DFT results

[r²SCAN] BaAgF6 in R-3m: near-Fermi-level density of states (DOS, window half-width ≈ 0.2 eV) = 0.680 states/eV per atom
[HSE06] Cd3SbBr3 in Pm-3m: near-Fermi-level density of states (DOS, window half-width ≈ 0.2 eV) = 0.080 states/eV per atom
[WC] NbFe2 in Fd-3m: near-Fermi-level density of states (DOS, window half-width ≈ 0.2 eV) = 1.431 states/eV per atom, DOS spin polarization near EF = -16.66 %, largest single-site spin moment (m_max) = 1.646 Bohr magnetons
[rev-vdW-DF2] Co4Ni4N in I4/mmm, under uniaxial strain of +1.2% in the [001] direction: near-Fermi-level density of states (DOS, window half-width ≈ 0.2 eV) = 1.450 states/eV per atom, DOS spin polarization near EF = -60.76 %, largest single-site spin moment (m_max) = 1.192 Bohr magnetons